First-principles data

Within GGA-PBEsol, tetragonal BaMgO6Sn2 (space group P4/mmm) is found to have a formation energy of -1.9 eV/atom. tetragonal HgInS (space group P4/mmm) was studied in r2SCAN meta-GGA (remark: doubtful: it includes the strain energy of another functional's geometry), where its formation energy equals 0.1 eV/atom. Within PBE+D3(BJ), orthorhombic Br2N2TiZr (space group Pmm2) is found to have a formation energy of -1.6 eV/atom. monoclinic Au3Cu5O4 (space group C2) was studied in GGA-PBE (remark: doubtful: it includes the strain energy of another functional's geometry), where its formation energy equals -0.2 eV/atom. tetragonal In2NSb (space group P-4m2) was studied in DFT-LDA, where its formation energy equals 0.1 eV/atom. Within r2SCAN meta-GGA, rhombohedral Ga3InO6 (space group R-3) (R-3 order with 50% unlike pairs) is found to have a formation energy of -2.0 eV/atom. Within MACE-MPA-0 (machine-learned potential), PbCdH4 (space group P4/mmm) is found to have a formation energy of 0.4 eV/atom. Within GGA-PBE, Na3W4O12 (space group Im-3m) (remark: doubtful: it includes the strain energy of another functional's geometry) is found to have a formation energy of -2.2 eV/atom. Within SevenNet-0 (machine-learned potential), tetragonal Hf2O6PbSr (space group P4/mmm) is found to have a formation energy of -3.0 eV/atom. Within GGA-PBEsol, rhombohedral CdO6Si2Zn (space group R3) is found to have a formation energy of -2.2 eV/atom. Within PET-MAD-S 1.6 (machine-learned potential), InScN2 (space group P3m1) is found to have a formation energy of -1.0 eV/atom. hexagonal CSTiW (space group P-6m2) was studied in PET-OMat-S (machine-learned potential), where its formation energy equals -0.7 eV/atom. Within GGA-PBEsol, Nb3W3Al2 (space group Pmm2) is found to have a formation energy of -0.1 eV/atom. Within vdW-DF-cx, rhombohedral C2HfZr (space group R-3m) (remark: doubtful: it includes the strain energy of another functional's geometry) is found to have a formation energy of -1.1 eV/atom. trigonal Cd2MgSe3 (space group P3m1) (P3m1 order with 17% unlike pairs) was studied in SevenNet-l3i5 (machine-learned potential), where its formation energy equals -0.8 eV/atom. Within r2SCAN meta-GGA, cubic CdLiMgPd (space group F-43m) is found to have a formation energy of -0.5 eV/atom. ZnGeNAs (space group P3m1) was studied in GGA-PBE, where its formation energy equals 0.3 eV/atom. Within AM05, orthorhombic AlGaNSb (space group Pmm2) is found to have a formation energy of -0.1 eV/atom. Within GGA-PBEsol, Cd2HgZnTe4 (space group P3m1) (remark: doubtful: it includes the strain energy of another functional's geometry) is found to have a formation energy of -0.3 eV/atom. Within GGA-PBEsol, AlCo2O4 spinel is found to have a formation energy of -1.6 eV/atom. PdPtGeSi (space group Pm) was studied in AM05 (remark: doubtful: it includes the strain energy of another functional's geometry), where its formation energy equals -0.6 eV/atom. trigonal Re2SSe3 (space group P3m1) was studied in GGA-PBE (remark: doubtful: it includes the strain energy of another functional's geometry), where its formation energy equals -0.1 eV/atom. Within PBE+U, orthorhombic CdCr2O5 (space group Cmcm) is found to have a formation energy of -1.8 eV/atom. Within GGA-PBE, rhombohedral Cd2SSe (space group R-3m) is found to have a formation energy of -0.5 eV/atom. Within GGA-PBE, tetragonal CoCuNi (space group I4mm) is found to have a formation energy of 0.1 eV/atom. Within GGA-PBE, hexagonal AlGa3V5 (space group P63/mcm) is found to have a formation energy of -0.2 eV/atom. BeAl (space group R-3m) was studied in DFT-LDA, where its formation energy equals 0.3 eV/atom. WMoO6 (space group Pmma) was studied in r2SCAN meta-GGA, where its formation energy equals -2.1 eV/atom. In the lab, OZn (zincite, P63mc) shows a formation enthalpy of -348.3 kJ/mol (298 K). Within r2SCAN+rVV10, hexagonal OZn (space group P63mc) (remark: doubtful: it includes the strain energy of another functional's geometry) is found to have a formation energy of -1.7 eV/atom. rhombohedral CuNb (space group R-3m) was studied in PET-OMat-S (machine-learned potential), where its formation energy equals 0.3 eV/atom. Within r2SCAN meta-GGA, orthorhombic Ca2O6TiZr (space group Pmm2) (remark: doubtful: it includes the strain energy of another functional's geometry) is found to have a formation energy of -3.4 eV/atom. monoclinic Br4Cs3La3Si2 (space group Cc) was studied in r2SCAN meta-GGA, where its formation energy equals -1.3 eV/atom.